Computed values

At the r²SCAN with HSE06 band edges level, the point defect Ho<sub>Ba</sub> in Ba(PF<sub>6</sub>)F (P-1) (in the growth environment that most promotes this defect) shows a defect formation energy of the +1 charge state for E<sub>F</sub> at the valence band edge of -3.05 eV, a defect formation energy of the 0 charge state for E<sub>F</sub> at the valence band edge of 3.01 eV and a defect formation energy of the -1 charge state for E<sub>F</sub> at the valence band edge of 7.95 eV.